Simulation summary

crystal & case & method & remark & impurity segregation energy at its preferred segregation site, relative to its preferred site in bulk iridium (negative if bound) [eV] \\
\hline
O in the Σ = 5 (310) symmetric tilt boundary of fcc Ir, tilt axis [001] & solute concentration per unit boundary area: 1.07 nm⁻² & r2SCAN & this method missed its lab check & -1.51 \\